First-principles data

Within evGW0@PBEsol, orthorhombic LaSO in Cmce, No. 64 is found to have an onset of strong absorption (10 per μm) of 5.679 eV, a reflectance at 589 nm of 13.53 %, a refractive index at 589 nm of 2.163, an extinction coefficient at 589 nm of 0.000, a refractive index at 193 nm of 2.966 and an extinction coefficient at 193 nm of 0.492.